* Si-site-doped SiGe (F-43m) with 7.3×10²⁰ B atoms per cm³ (3.12% of that sublattice), chemically ordered alloy, periodic neutral impurities, r2SCAN lattice of the undoped host, spin-orbit coupling neglected: TASK on r2SCAN geometries (remark: the same calculation in HSE06 missed its lab check) computed Eg(doped) − Eg(undoped), taken between host-like band edges -0.019 eV
* As-site-doped InAs (F-43m) with 5.6×10²⁰ Te atoms per cm³ (3.12% of that sublattice), periodically repeated neutral impurity, at the pure host's r2SCAN+rVV10 lattice constants, SOC not included: TASK on r2SCAN geometries (remark: the same calculation in HSE06 missed its lab check) computed Eg(doped) − Eg(undoped), taken between host-like band edges 0.025 eV
* SnO₂ (P42/mnm) at a substitutional Zr doping level of 8.6×10²⁰/cm³ (3.12% of Sn positions), periodic charge-neutral doping, pristine r2SCAN lattice constants, SOC not included: r2SCAN (remark: the same calculation in HSE06 missed its lab check) computed Eg(doped) − Eg(undoped), taken between host-like band edges 0.140 eV
* Al-doped In₂O₃ (Ia-3, 6.25% of In sites substituted, 1.9×10²¹ cm⁻³), periodic neutral impurity centers of point group -3, first coordination shell of 6 O, pristine r2SCAN lattice vectors, non-SOC calculation: LAK on r2SCAN geometries (remark: the same calculation in HSE06 missed its lab check; another form is close in energy, and other methods may prefer it; other states lie between the host-like edges) computed Eg(doped) − Eg(undoped), taken between host-like band edges -0.005 eV